- monoclinic Rb5Na7Lu4F24 (space group P21): r²SCAN (remark: without LO-TO splitting) highest zone-center phonon frequency 527 cm⁻¹
- TbThPbBi (space group F-43m): r2SCAN+rVV10 density 11.38 g/cm³, energy above competing phases 300 meV/atom, states at Fermi level 1.05 per eV per atom
- monoclinic BiHg2F5 (space group P21/m): r²SCAN density 8.32 g/cm³, cohesive energy 2.86 eV/atom
- Rb2HfBr6 (space group P63mc): r2SCAN+rVV10 net magnetic moment 0.00 μB per atom
- trigonal KZnAlN2 (space group P3m1): r²SCAN volume 13.5 Å³ per atom
- tetragonal tungstic oxide (space group P4/nmm): r2SCAN, of the electrons alone, at long wavelengths refractive index 2.413, birefringence 0.514 [measured: WO3 (P21/c): refractive index = 2.5 (single crystal, 298 K, mean of principal indices, modified Chaulnes method), size of the birefringence = 0.42 (single crystal, 298 K, maximum birefringence, modified Chaulnes method)]
- Pb2Al2Te5 (space group P-3m1): rVV10 volume 35.4 Å³ per atom
- LiGe (space group I4mm): r²SCAN formation energy -0.11 eV per atom
- tetragonal LaPt3Si (space group P4mm): r²SCAN density 13.33 g/cm³, energy above competing phases -51 meV/atom, cohesive energy 6.30 eV/atom, states at Fermi level 0.62 per eV per atom
- monoclinic molybdenum diphosphide (MoP2) (space group C2/m): r2SCAN+rVV10 formation energy -0.55 eV per atom
- monoclinic AlIBr2 (space group Cm): rev-vdW-DF2 calculated band gap 2.59 eV
- K3BaSbTe (space group P-6m2): r2SCAN+rVV10, at 300 K with vibrations volume at 300 K with vibrations by r2SCAN 38.68 Å³ per atom
- monoclinic sodium tin bromide (NaSnBr3) (space group Cm): r2SCAN+rVV10 net magnetic moment 0.00 μB per atom
- hexagonal Li2Rh4Bi3 (space group P63/mcm): r2SCAN+rVV10 volume 17.4 Å³ per atom
- cubic Cs2LiAlF6 (space group Fm-3m): r²SCAN (remark: without LO-TO splitting) highest zone-center phonon frequency 519 cm⁻¹
- tetragonal LiBaCl3 (space group I4/mcm): r²SCAN electronic permittivity 3.10, lowest optical vibration at Γ -24 cm⁻¹, highest vibration at Γ, with the longitudinal shift 339 cm⁻¹